Cr2BaTl2O8 in #166 | r2SCAN shifted to the HSE06 gap | photon energy at which the direct absorption coefficient reaches 1 μm⁻¹: 3.59 eV | theoretical energy difference ΔE (absorption onset minus band gap): 0.04 eV | photon energy at which the direct absorption coefficient reaches 10 μm⁻¹: 3.69 eV | direct absorption coefficient at 589 nm: 0.00 per μm | ideal solar conversion efficiency of a 0.5 micron thick PV cell without phonon-assisted absorption: 0.9 %
PbH2F14As2 in #2 | r2SCAN+rVV10 shifted to the HSE06 gap | photon energy at which the direct absorption coefficient reaches 1 μm⁻¹: 7.35 eV | theoretical energy difference ΔE (absorption onset minus band gap): 0.03 eV | photon energy at which the direct absorption coefficient reaches 10 μm⁻¹: 7.47 eV | direct absorption coefficient at 589 nm: 0.00 per μm | ideal solar conversion efficiency of a 0.5 micron thick PV cell without phonon-assisted absorption: 0.0 %